Computed values

Within HSE06, a nearest-neighbor Zr_Si–F_O pair in α-quartz SiO₂ [P3₂21] (charge 0, spin 1/2, about C1 symmetry, nucleus: Zr with 3 O at 1.92 to 1.95 Å and 1 F at 2.24 Å, part of the defect and with the most spin) (remark: hardly checked against measurements for such a metal; this charge is never the stable one; the orbital term is left out, and may be large; the isotropic part lacks core polarization) is found to have a ⁹¹Zr anisotropic hyperfine coupling constant b (A∥ = a + 2b) of -15.5 MHz.
Within PBEsol on HSE06 geometries, a nearest-neighbor Hᵢ–P_Si pair in zircon-type ZrSiO₄ (charge -1, spin 1/2, about C1 symmetry, nucleus: Zr with 8 O at 2.20 to 2.36 Å, with the most spin) (remark: hardly checked against measurements for such a metal; this charge is never the stable one; the orbital term is left out, and may be large; the isotropic part lacks core polarization) is found to have a ⁹¹Zr anisotropic hyperfine coupling constant b (A∥ = a + 2b) of 18.4 MHz.
Within PBEsol on HSE06 geometries, a nearest-neighbor Sc_Zr–La_Zr pair in baddeleyite (ZrO₂) (charge -1, spin 1/2, about C1 symmetry, nucleus: Zr with 7 O at 2.03 to 2.35 Å, 3.84 Å from the atom with the most spin) (remark: this charge is never the stable one; the isotropic part lacks core polarization) is found to have a ⁹¹Zr anisotropic hyperfine coupling constant b (A∥ = a + 2b) of -2.54 MHz.
Within PBEsol on HSE06 geometries, a nearest-neighbor La_Hf–C_O pair in HfZrO₄ [Pc] (polar orthorhombic phase, Hf and Zr in alternate (001) planes, charge 0, spin 1/2, on the O site with 2 Hf and 2 Zr at a mean 2.19 Å, about C1 symmetry, nucleus: Zr with 6 O at 2.05 to 2.18 Å and 1 C at 2.59 Å, 2.59 Å from the atom with the most spin) (remark: this charge is never the stable one; the isotropic part lacks core polarization) is found to have a ⁹¹Zr anisotropic hyperfine coupling constant b (A∥ = a + 2b) of -8.51 MHz.
Zn on Al's site next to Zr on Al's site in alpha-Al2O3 [R-3c] (charge +1, spin 1/2, about C1 symmetry, nucleus: Zr with 6 O at 1.96 to 2.19 Å, part of the defect, 4.28 Å from the atom with the most spin) was studied in PBEsol on HSE06 geometries (remark: the isotropic part lacks core polarization), where its ⁹¹Zr anisotropic hyperfine coupling constant b (A∥ = a + 2b) equals -0.79 MHz.